Calculated properties

Within GGA-PBEsol, wurtzite GaN with Li on 2.08% of the cation sites and Ti on 4.17% of the cation sites (stress-free, one quasi-random Ga45Ti2LiN48 cell) (remark: not checked against measurements) is found to have a piezoelectrically stiffened longitudinal sound velocity along the c axis of 7.79 km s⁻¹.
Within PBEsol on HSE06 geometries, the H_i-H_i complex in sinoite (disilicon dinitride oxide) (charge +1, spin 1/2, about C1 symmetry, nucleus: Si with 1 O at 1.62 Å and 3 N at 1.72 to 1.73 Å, 2.72 Å from the atom with the most spin) (remark: this charge is never the stable one) is found to have a Voronoi spin population of the atom of -0.001 electrons.
RuO4 adsorbate on monoclinic HfO2(001) bearing 7.6 bridging F per nm² from fluorination (coverage 0.95 per nm², intact) was studied in r2SCAN+rVV10 (remark: one of several forms of this termination; the surface is metastable, as it has a lower form), where its deformation energy of the substrate equals 0.15 eV, its adsorbate preparation energy equals 0.05 eV, its interaction energy of adsorbate and substrate frozen in their adsorbed geometries equals -1.05 eV, its nonlocal dispersion component of E_ads equals -0.31 eV, its adsorption-induced change in zero-point energy equals 0.02 eV and its largest harmonic wavenumber of the adsorbed species equals 995 cm-1.
oxygen vacancy in amorphous In–Zn–O (In:Zn = 5:1) (mean over 8 sites with 3 In around the O site, Fermi level at the conduction band minimum, against ½O2) was studied in HSE (remark: a learned potential made the glass; not checked against measurements; some of its traps are shallow in r2SCAN, and may ionise in a larger cell), where its formation energy in charge state 0 equals 2.90 eV.
The reaction NH3 → NH2* + H* (dissociative adsorption) on (2×2)-O/Ru(0001) with 1/4 ML of O at hcp sites (1.01 nm² cell) was studied in RPBE//r2SCAN+rVV10 (remark: not checked against measurements), where its energy of adsorption before reaction, with negative values for bound states equals -0.88 eV, its ΔE_rxn from the separated reactants to the product equals 0.44 eV and its E(product, best site found) − E(separated reactants) equals -0.17 eV.
an extra Zn atom in silicon-rich hydrogenated amorphous silicon nitride (SiN:H) with 13% H (charge 0, mean over cells) was studied in PBEsol on r2SCAN geometries (remark: not checked against measurements; the glass is a bond-switching model), where its migration barrier over 10 Å from the lowest-energy site equals 2.05 eV.
Within r²SCAN, an O atom (bonded to 2 In and 1 Zn; 3.17 Å from the defect) at an O vacancy (charge 0; the missing O was bonded to 1 In, 1 Ga and 1 Zn; nearest metals Zn at 1.6 Å, Ga at 1.9 Å, In at 1.9 Å, Ga at 2.6 Å and Ga at 3.0 Å) in amorphous-phase InGaZnO4 (remark: not checked against measurements; a learned potential made the glass; with the core hole its sign may differ) is found to have an O 1s binding energy shift in the initial-state approximation, relative to the O mean in the pristine film of -0.38 eV and an O 1s binding energy shift without final-state effects, relative to the same atom in the absence of the defect of -0.10 eV.
Within LC-ωPBE-D3(BJ)/SMD//B3LYP-D4, the cleavage of the Ge–Sn bond by aqueous OH⁻ in the GeF3-SnH3 cluster model of GeSn (3 further explicit waters, etchant at 1 mol/L, associative path) (remark: this method missed its lab check; the change with temperature is unreliable) is found to have a log10(k_Eyring/s⁻¹) per bond at 80 °C with 1 mol/L etchant of -4.9.
gaseous GeMeF2 (name: difluoro(methyl)germanium) was studied in ωB97M-V//ωB97X-D3(BJ) (remark: not checked against measurements), where its vertical ionization potential equals 9.42 eV, its adiabatic ionisation potential (AIP) equals 8.25 eV, its vertical electron affinity equals 1.81 eV, its EA (adiabatic) equals 2.52 eV and its anion vertical electron detachment energy (VEDE) equals 2.94 eV.
Within RPBE, Mn at the Cu(111)/N-terminated wurtzite AlN(000-1) coincidence interface (one solute atom per 0.72 nm², matched at 13:9 surface cells, rotated by 13.9°, AlN strained by -2.2% and -2.2%) (remark: not checked against measurements; an idealized interface, with no sites tried inside the AlN) is found to have an E_seg at the most favorable segregation site, relative to a substitutional site in bulk Cu (negative if bound) of -0.77 eV.
Within PBE0-D3(BJ), the gas-phase reaction SiCpCl3 → SiCpCl2 + Cl is found to have a Si-Cl internuclear distance to the outgoing ligand in the undissociated reactant of 2.041 Å, a summed Wiberg-Mayer bond order to the departing ligand of 0.89, a relaxed stretching force constant of the bond being broken of 283 N/m, a Bader charge of the leaving ligand in the reactant of -0.76 e and an unrelaxed electronic dissociation energy of 461 kJ/mol.
the hydrolysis of the Ge-Ge bond in Ge(GeH3)3-GeH3 (a cluster model of germanium) in aqueous solution (3 further explicit waters, in pure water, direct path with no adduct) was studied in PBE0-D3(BJ)/SMD//B3LYP-D4 (remark: this method missed its lab check), where its Gibbs free energy of association of the separated reactants into the reactant complex at 25 °C equals 18.7 kJ/mol, its Gibbs energy of the first intermediate relative to the separated reactants (with the bond broken and a new group on the center, 25 °C) equals 161.2 kJ/mol, its free energy of intermediate 2, with the bond cleaved and a new group on the centre, relative to the isolated reactants at 25 °C equals 161.4 kJ/mol and its Gibbs free energy change from the separated reactants to the product complex at 25 °C equals 57.0 kJ/mol.